{"compound": "monoclinic Ti2MoWC2N2", "space_group": "Pm, monoclinic", "method": "MACE-MPA-0 (machine-learned potential)", "mixing energy relative to TiWCN and TiMoCN in the P3m1 structure [meV per atom]": 3.555}